Computed values

| compound | case | theory | remark | energy of the transition state relative to the neutral passivated site alone and a hole at the valence edge of amorphous Si3N4 [eV] |
|---|---|---|---|---|
| dangling bond on a twofold-coordinated N atom (two Si neighbors) close to the SiO2/Si3N4 interface | 4.9 Å into the amorphous Si3N4 from interface 1, total charge +1, reaction: N-H → bare N + H on a nearby anion | HSE | one path at one site in one model; may include a change elsewhere in the stack; not checked against measurements | 2.10 |